Crystal, Symmetry, Functional, Mean electron mass [m_e]
K3Zn2FeF9, "C2/m, No. 12", r²SCAN+U, 0.50
K2AcPuO6, "P2_1/c, No. 14", r2SCAN meta-GGA, 20.00
C3H3InO6, P63, r²SCAN+rVV10, 21.00
LuCu2ScO2Se2, "P4mm, No. 99", r2SCAN meta-GGA, 1.50
Be2(BO3)(OH)·H2O, "Cc, No. 9", r²SCAN+rVV10, 0.55
CaMgVF6, "P-31c, No. 163", r²SCAN+U, 0.57
Sc2Se3, "R-3, No. 148", r2SCAN meta-GGA, 1.30
RbBaMoF6, "P-31c, No. 163", r²SCAN+U, 0.56
NaLi2YCl6, "R3, No. 146", r2SCAN meta-GGA, 5.10
PbGa2Cl2F6, P-3m1, r²SCAN+rVV10, 0.84
KLuS2, R-3m, r2SCAN meta-GGA, 0.54
Cs3K3MnBr8, "R-3m, No. 166", r²SCAN+U+rVV10, 0.46